Computed values

F6 N1 O2 Ru1 [Cmmm], 3 GPa | rVV10 (remark: doubtful: it relaxed to a cell whose proportions differ from the given one's by over 8%) | lowest zone-center optical phonon frequency (negative if imaginary) -36.30 cm^-1
ordered Zn₀.₅Cd₀.₅Te [Pmc2₁] | DFT-PBEsol | formation energy -0.38 eV per atom
S2 Se2 Ta1 W1 [P3m1], ε_biax = +3% in the (0001) plane, all other strains zero | HSE06+D3(BJ) | calculated band gap Eg 0.00 eV
ordered Mg₀.₅Zn₀.₅S [I-42d], uniaxial [110] strain of +3%, laterally clamped | DFT (r2SCAN) | strain energy Es 6.340 meV per atom | uniaxial stress (tension positive) 3.150 GPa
Al1 Ga1 Po4 Sr1 [I222] | DFT-PBEsol | formation energy -0.52 eV per atom
Cu1 Mg1 Y2 [Cmmm] | r2SCAN+rVV10 | volume 24.2 A^3/atom
Cd1 Ga1 In1 Se2 Te2 [C2] | DFT (LDA) | hole effective mass (harmonic mean over directions) 0.159 m0 | ΔE_mix vs. C2 CdGa₂Se₂Te₂ and C2 CdIn₂Se₂Te₂ 3.768 meV per atom
La4 O9 Y2 [P-3m1] | DFT-PBEsol | volume 15.1 A^3/atom
Ir2 Pt1 Rh1 [Pmm2] | DFT-PBEsol | volume 14.1 A^3/atom
BaSr3Co2Pd2N2 [Fmmm], +1% biaxial strain in the (010) plane | PBEsol+DMFT | largest persistent d-electron local moment in the paramagnet 1.681 μB | largest instantaneous d-shell moment m_inst 2.014 μB
ordered MgSe₀.₁₂₅S₀.₁₂₅Te₀.₇₅ [Pm], +2% [010] uniaxial strain | HISS | volume 31.2 A^3/atom
GeClI [Pnma], on the lattice of SnClI | hybrid DFT (HSE06) | calculated band gap Eg 2.95 eV
RhPdZnGa [P4mm] | PET-OMat-S (machine-learned potential) | lowest zone-center optical phonon frequency (negative if imaginary) 103.8 cm^-1
Al2 Cu1 Ir1 [P-6m2] | SOGGA11 | formation energy -0.40 eV per atom
Ga4 Hg1 P4 Se1 [R3m] | DFT-PBEsol | formation energy -0.35 eV per atom
ordered Mg₀.₅Cd₀.₅SiAs₂ [I-4] | DFT-PBEsol | lowest zone-center optical phonon frequency (negative if imaginary) 54.81 cm^-1